r2SCAN meta-GGA predicts that intermetallic CaY4In5 in P4/mmm, No. 123 has an absorption of a small sphere in water (400 to 700 nm) of 15 μm²/μm³ and an absorption of a small sphere in water (700 to 1350 nm) of 4.2 μm²/μm³.

HSE06 hybrid DFT predicts that lutetium titanium oxide (Lu2TiO5) in Cmcm, No. 63 has a calculated band gap of 4.80 eV.